CCSD(T) at the basis limit run on AlH + H3Si–SiH2OH insertion reaction finished: E(TS) − E(separated reactants) for insertion = 46.48 kJ/mol, ΔE of reaction = -110.50 kJ/mol
r²SCAN (VASP, unrelaxed) run on Sb replacing Si in atomic plane 1 of the interface between amorphous Ti0.50Si0.50 and Si (site 2, coordinated to 1 Ti and 4 Si, wide sample 9) finished: E_seg relative to the bulk = -0.65 eV, electron injection barrier shift = -0.084 eV
MP2 (Psi4) run on H3Si–F bond insertion by Al(OH) finished: E(separated reactants) − E(complex) = 8.72 kJ/mol
the mean of r²SCAN and BEEF-vdW run on O/Cu(111) (ε = +3%) finished: O adsorption energy at 1/4 ML coverage = -1.69 eV, oxygen adsorption energy for the coverage step from 1/4 to 1/2 ML = -0.48 eV, E_ads(O) from 1/2 to 1 ML = 1.13 eV, work function shift at 1/4 ML coverage = 1 eV, O–surface stretching frequency at 1/4 ML = 427 cm^-1, E(swapped) − E(unswapped) for the top two layers under oxygen = 0.00 eV/atom